Calculated properties

Ni47Ge16As (space group I4/mmm) by r²SCAN → volume 11.1 Å³ per atom